| Crystal | Symmetry | Theory | Lowest Γ-point phonon frequency excluding acoustic modes (imaginary reported as negative) [cm⁻¹] |
|---|---|---|---|
| AlInZnSeTe3 | P1, No. 1 | HSE12 | 61.26 |